Calculated properties

IrSi (space group Pnma), randomly placed Si vacancies, 6.0 per 100 lattice sites, or 12% of the Si sites; r²SCAN on PBEsol geometries (remark: a cell changed shape, which a film might not allow); approx. Si share of PDOS(EF) 11 %; approx. Ir share of PDOS(EF) 89 %
TiN (space group Fm-3m, #225), C randomly substituted for N, N-site fraction 12%, overall site fraction 5.8/100; r²SCAN on PBEsol geometries; approx. Ti share of PDOS(EF) 89 %; approx. N share of PDOS(EF) 10 %; approx. C share of PDOS(EF) 1 %
HfAl3 (space group I4/mmm, #139), Al randomly substituted for Hf, 6.2 point defects per 100 sites of the D0₂₂ lattice, corresponding to 25% of the hafnium sites; r²SCAN on PBEsol geometries; approx. Hf share of PDOS(EF) 65 %; approx. Al share of PDOS(EF) 35 %
TiC (space group Fm-3m, #225), H randomly substituted for C, C-site fraction 12%, overall site fraction 5.8/100; r²SCAN on PBEsol geometries; approx. Ti share of PDOS(EF) 89 %; approx. C share of PDOS(EF) 11 %; approx. H share of PDOS(EF) 0.0 %
Pd2Si (space group P-62m, #189), site-exchange disorder, long-range atomic order 0.76, ordered limit 1, random limit 0; r²SCAN on PBEsol geometries (remark: the lattice partly rebuilt itself on relaxing; a cell changed shape, which a film might not allow; not fully relaxed); approx. Si share of PDOS(EF) 14 %; approx. Pd share of PDOS(EF) 86 %
TaC (space group Fm-3m, #225), Mo randomly substituted for Ta, Ta-site fraction 6%, overall site fraction 2.9/100; r²SCAN on PBEsol geometries; approx. Ta share of PDOS(EF) 75 %; approx. C share of PDOS(EF) 15 %; approx. Mo share of PDOS(EF) 10 %
TiAl3 (space group I4/mmm, #139), site-exchange disorder, D0₂₂ long-range order S = 0.89, where S = 1 is the ordered compound and S = 0 the random solid solution; r²SCAN on PBEsol geometries; approx. Ti share of PDOS(EF) 87 %; approx. Al share of PDOS(EF) 13 %
NiSi2 (space group Fm-3m, #225), C randomly substituted for Si, Si-site fraction 18%, overall site fraction 12.1/100; r²SCAN on PBEsol geometries (remark: the lattice partly rebuilt itself on relaxing; a cell changed shape, which a film might not allow; not fully relaxed); approx. Ni share of PDOS(EF) 68 %; approx. Si share of PDOS(EF) 24 %; approx. C share of PDOS(EF) 8 %
NbSi2 (space group P6222), antisite disorder, long-range order parameter 0.90, where 1 is ordered and 0 random; r²SCAN on PBEsol geometries; approx. Nb share of PDOS(EF) 83 %; approx. Si share of PDOS(EF) 17 %
Mo (space group Im-3m, #229), oxygen atoms inserted at random interstitial positions, c = 6.0/100 per lattice site; r²SCAN on PBEsol geometries (remark: not fully relaxed); approx. Mo share of PDOS(EF) 99 %; approx. O share of PDOS(EF) 1 %
amorphous Cu80N20 (a-Cu80N20), prepared by the melt-quenching technique; r²SCAN on PBEsol geometries (remark: some light atoms bonded to each other; partly a metal with trapped N2 molecules; its elements have begun to separate, so it may depend on the cell's size; not fully relaxed; a learned potential made the glass); Cu share of the Fermi-level PDOS (approx.) 87 %; N share of the Fermi-level PDOS (approx.) 13 %
TaN (space group P-6m2, #187), random vacancies on the N sublattice, N-site fraction 6%, overall site fraction 2.9/100; r²SCAN on PBEsol geometries; approx. Ta share of PDOS(EF) 94 %; approx. N share of PDOS(EF) 6 %
CuAl2 (space group I4/mcm), randomly placed interstitial O atoms, 2.9 per 100 lattice sites; r²SCAN on PBEsol geometries; approx. Cu share of PDOS(EF) 54 %; approx. Al share of PDOS(EF) 44 %; approx. O share of PDOS(EF) 2 %
Ni2Si (space group Pnma, #62), site-exchange disorder, long-range atomic order 0.51, ordered limit 1, random limit 0; r²SCAN on PBEsol geometries (remark: the lattice partly rebuilt itself on relaxing; a cell changed shape, which a film might not allow); approx. Si share of PDOS(EF) 6 %; approx. Ni share of PDOS(EF) 94 %
amorphous Al3V, melt-quenched; r²SCAN on PBEsol geometries (remark: a learned potential made the glass); Al share of the Fermi-level PDOS (approx.) 15 %; V share of the Fermi-level PDOS (approx.) 85 %
amorphous Mo50Al50, melt-quenched; r²SCAN on PBEsol geometries (remark: a learned potential made the glass); Mo share of the Fermi-level PDOS (approx.) 95 %; Al share of the Fermi-level PDOS (approx.) 5 %
amorphous Al3Zr (a-Al3Zr), prepared by the melt-quenching technique; r²SCAN on PBEsol geometries (remark: a learned potential made the glass); Al share of the Fermi-level PDOS (approx.) 26 %; Zr share of the Fermi-level PDOS (approx.) 74 %
CoSi (space group P213, #198), Co randomly substituted for Si, 12% Si-site defects, equivalent to 6.2 in every 100 lattice sites, spins initialized ferromagnetically; DFT (PBEsol); approx. Co share of PDOS(EF) 97 %; approx. Si share of PDOS(EF) 3 %
amorphous Al3Y (a-Al3Y), prepared by the melt-quenching technique; r²SCAN on PBEsol geometries (remark: a learned potential made the glass); Al share of the Fermi-level PDOS (approx.) 31 %; Y share of the Fermi-level PDOS (approx.) 69 %
Ru (space group P63/mmc, #194), oxygen atoms inserted at random interstitial positions, c = 6.2/100 per lattice site; r²SCAN on PBEsol geometries; approx. Ru share of PDOS(EF) 99 %; approx. O share of PDOS(EF) 1 %
AlIr (space group Pm-3m, #221), Al randomly substituted for Ir, Ir-site fraction 12%, overall site fraction 6.1/100; r²SCAN on PBEsol geometries; approx. Ir share of PDOS(EF) 97 %; approx. Al share of PDOS(EF) 3 %
Mo2N (space group I41/amd, #141), Si randomly substituted for Mo, Mo-site fraction 9%, overall site fraction 6.2/100; r²SCAN on PBEsol geometries (remark: the perfect host distorts too; even the perfect host changes shape in PBEsol, so it may not keep this structure; a cell changed shape, which a film might not allow); approx. Mo share of PDOS(EF) 93 %; approx. N share of PDOS(EF) 6 %; approx. Si share of PDOS(EF) 1 %
AlMo3 (space group Pm-3n, #223), random vacancies on the Al sublattice, Al-site fraction 25%, overall site fraction 6.2/100; r²SCAN on PBEsol geometries; approx. Al share of PDOS(EF) 0.0 %; approx. Mo share of PDOS(EF) 100 %
Ni5Al3 (space group Cmmm), randomly placed Al vacancies, 6.2 per 100 lattice sites, or 17% of the Al sites; r²SCAN on PBEsol geometries; approx. Al share of PDOS(EF) 3 %; approx. Ni share of PDOS(EF) 97 %